crystal  symmetry  case  method  remark  result
PbCdSn2Te4  C2/m  -  HISS  -  calculated band gap 0.4 eV
AuCuNi8  C2/m, monoclinic  -  DFT-HSE06  doubtful: the cell isn't fully relaxed  volume 12 Å³/atom
MnSiSr  -  slab model of the (100) surface, about 10 Å thick (on the ordered crystal's own axes), with Ba for the outermost Sr  HSE12  -  magnetic moment 1.1 μB/atom
Cd2PoSe  I-42d, tetragonal  -  PET-MAD-S 1.6 (machine-learned potential)  -  shear modulus (Hill average) 12.39 GPa; Young's modulus (Hill average) 33.74 GPa; elastic constant C11 50.95 GPa; elastic constant C12 35.47 GPa; elastic constant C13 35.90 GPa; elastic constant C33 49.88 GPa
chalcopyrite AgAlS2  -  palladium on the aluminum site, 1 in 8  DFT-r2SCAN  -  lattice constant a 5.716 Å; lattice constant c 10.45 Å; mean distance from the doped site to its 4 nearest neighbours 2.366 Å; change in volume per atom 0.515 %
BiCa2Pd2  C2/c, monoclinic  (010) facet, 8.5 Å film  DFT-HSE06  -  work function 3.5 eV
MgO5Sn2  Cmc21, orthorhombic  chlorine on the oxygen site (site 5 of 5), 10% Cl  LDA (VWN)  -  calculated widest gap near the Fermi level 0.840 eV; calculated gap between filled and empty levels 0.000 eV
CsNaCuP  P21/m  -  DFT-PBEsol  -  volume 28 Å³/atom
AlSb  -  boron on the aluminum site, 1 in 27  AM05  doubtful: it includes the strain energy of another functional's geometry  substitution energy 1.9 eV
Ag3InSe4Ti  P-43m, cubic  -  SCAN  -  hole mass (harmonic mean over directions) 0.607 m_e
cotunnite-type F2Mn  -  (001) facet, 10.3 Å film  DFT-HSE06  not the ground state  ionization potential 7.4 eV
L11-ordered AuCu  -  (11-20) facet, 12.7 Å film  DFT-PBEsol  -  density of states within about 0.2 eV of the Fermi level 0.342 states/eV per atom